tetragonal NaLuF₄ (sodium lutetium fluoride) (space group P4/mmm, No. 123), element: F, temperature: 800, vacancies: 0 / PET-MAD, by classical dynamics / activation energy for F diffusion in the perfect crystal from MD with a universal potential 0.36 eV
orthorhombic PbZrF₆ (lead hexafluorozirconate) (space group Cmme, No. 67), element: F, temperature: 800, vacancies: 0 / PET-MAD, by classical dynamics / activation energy for F diffusion in the perfect crystal from MD with a universal potential 1.85 eV